DFT results

Task: estimate the r2SCAN+rVV10 result for butylphosphonic acid adsorbed on amorphous SiO2 film surface with an areal OH density of 4.1/nm² (slab cell with a surface area of 1.45 nm²) (remark: one patch of a glass that a learned potential made; the slab has a lower form).
Answer: shortest distance from the molecule's O to the surface's H 1.61 Å, shortest distance from the molecule's H to the surface's O 1.77 Å and net Bader charge of the adsorbed molecule 0.02 e